{"formula": "CaNb2N3", "sg": "P63/mcm", "xc": "HSE06 with spin-orbit coupling", "band gap by HSE06 with spin-orbit coupling [eV]": 0.00, "inversion energy by HSE06 (negative if inverted) [eV]": -0.58}